FeCo2Pd2 (C2/m), (100) surface, 10.9 Å film | PBEsol | DOS near EF (about ±0.2 eV) 1.035 states/eV per atom | near-EF spin polarization -71.77 % | highest spin moment of any atom 2.878 μ_B
SiGeN2O (P21), (100) surface, 4.8 Å film | PBE | ionization energy 6.9 eV
Ge₄SSe₃, neutral V_Se defect (site 2 of 3) in a sheet, 32-atom supercell | r2SCAN | electron affinity (EA) 3.6 eV
Mo₃GeSi₅ (Fmm2), Sb_Si defect (next to 3 Ge, 5 Mo and 2 Si), 1 of 15 replaced | r2SCAN | length of lattice vector a 4.602 angstrom | b lattice parameter 13.80 angstrom | cell parameter along the c axis 7.944 angstrom | average nearest-neighbor distance at the 10-coordinate dopant site 2.714 angstrom | atomic volume change ΔΩ/Ω0 2.784 %
AgAl (R-3m), (10-10) surface, 6.7 Å film | WC (remark: doubtful: it includes the strain energy of another functional's geometry) | surface energy per unit area 0.9 J/m2
SnBiSbTe₄ (R3m), two-dimensional crystal, 1 ML | rev-vdW-DF2 | ΔEf -0.2 eV atom⁻¹
AlCu (R-3m), (11-20) facet, slab thickness = 9.7 Å | PBE | work function 4.3 eV
CoNiSi4 (R-3m) | MACE-MPA-0 (machine-learned potential) | average volume per atom 13 Å3/atom
AuCu₂Sn₃ (C2/m), (100) facet, slab thickness = 10.9 Å | PBEsol | mean nearest-neighbour (NN) spacing 2.622 angstrom | geometric slab thickness excluding atomic radii 9.314 angstrom | shortest interatomic distance 2.585 angstrom
InGa₂P₃ (P3m1), neutral Gaᵢ defect, 24-atom supercell | PBE+D3(BJ) | calculated largest spacing between adjacent energy levels near the Fermi level 0.385 eV | calculated E_LUMO − E_HOMO 0.000 eV
Sn6Al2Si13Ge21 (Cm), close pair | AM05 (remark: doubtful: it includes the strain energy of another functional's geometry) | pair interaction energy E_int (negative values indicate attraction) 0.372 eV
CaO (I4/mmm), neutral Liᵢ defect, in-plane strain: +3% biaxial, plane: (001), cell size: 32 atoms, μ_O at the O-rich limit | vdW-DF-C09 (remark: doubtful: it includes the strain energy of another functional's geometry) | formation energy E_f 2.5 eV
cubic ScN, (001) facet, slab thickness = 4.5 Å | WC | calculated energy gap 0.4 eV; vs measured: bulk ScN (Fm-3m): band gap 0.9 eV
FeCo (P-6m2), (11-20) facet, slab thickness = 7.3 Å | PBEsol (remark: doubtful) | surface energy per unit area 3.8 J/m2
Ti₆CN₅ (C2/m), (100) facet, slab thickness = 13.6 Å | SevenNet-0 (machine-learned potential) | surface energy per unit area 2.6 J/m2
Pb₁₂S₁₀TeSe (C2/m) | PBE | ΔEf -0.5 eV atom⁻¹